Crystal, Symmetry, System, Theory, Result
HgS2Ta, #194, "wavelength: 633, thickness: 10", DFT-r2SCAN, polarization contrast in reflectance at 633 nm 24 points
Bi3CaO7, #62, -, DFT-r2SCAN, polarization contrast in reflectance at 633 nm 10 points; CIELAB a* − b* 10